At the DFT (r2SCAN) level, one additional Ir atom in an H-free amorphous SiOC network with 9% C (in the 0 charge state, mean over the most stable site of each cell) (remark: not checked against measurements; the glass is a bond-switching model; the glass settled further in some cells) shows a solution energy referenced to bulk Ir of 3.66 eV and a solution energy (atomic Ir reference) of -3.44 eV.